Computed values

| formula | system | theory | remark | result |
|---|---|---|---|---|
| SiH4 adsorbed on fluorinated rutile TiO2(110), with 5.2 terminal F and 5.2 bridging F per nm² | coverage 0.87 per nm², reacted: split into SiH2F2 (with F2 from the surface, unbound) and H2 (unbound), 2 Si-H bonds opened and 1 H-H bond formed | HSE06-D3//r2SCAN+rVV10 | not checked against measurements; electrons probably enter the slab's conduction band, so it's sensitive to the cell and method; depends on the slab's thickness; the surface is metastable, as it has a lower form; other products may be lower | reactive chemisorption energy, gas-phase reference (negative = exothermic) -1.91 eV |
| clean Cu(111) surface | butyl(dimethylamino)dimethylsilane adsorbed, 1.48 nm² cell | transition-state theory on r2SCAN+rVV10 | - | molecular desorption activation energy from the local Arrhenius slope at 250 °C 1.26 eV; log10(ν_des / s⁻¹) for desorption of the intact molecule at 250 °C 19.3; log10 of the molecular desorption rate constant in s⁻¹ at 150 °C 4.3; log10 of the molecular desorption rate constant in s⁻¹ at 250 °C 7.2; log10 of the molecular desorption rate constant in s⁻¹ at 350 °C 9.1; log10 of the molecular desorption rate constant in s⁻¹ at 450 °C 10.5 |